formula  space group  system  theory  theoretical E_g^dir [eV]
monoclinic AlLiSiGeO6  #3  ε_biax = +1% in the (010) plane, all other strains zero  evGW0@r2SCAN  8.054
triclinic C2H8Cl2N4Se2Zn  #2  -  HSE06+D3  4.733